An O atom (bonded to 1 Ga and 3 Zn; to 2 Ga and 2 Zn without the defect; 2.93 Å from the defect) at an O vacancy holding one H (charge -1; as H on metal; the missing O was bonded to 1 In and 2 Zn; nearest metals Zn at 1.2 Å, In at 1.9 Å, Zn at 2.1 Å, Ga at 3.1 Å and Zn at 3.7 Å) in low-density a-InGaZnO4 model with ρ = 5.53 g·cm⁻³ was studied in r2SCAN meta-GGA (remark: not checked against measurements; a learned potential made the glass; metals trap two of the electrons, and in HSE06 such forms are almost never as stable as charge +1; includes a lasting rearrangement of the glass; without the cell's charged background, about 0.2 eV higher per unit of positive charge; with the core hole its sign may differ), where its O 1s XPS binding energy shift (initial-state approximation) referenced to the mean of all O sites in the defect-free film equals 0.34 eV and its O 1s BE shift (initial state only, same atom, defective minus pristine) equals 0.27 eV.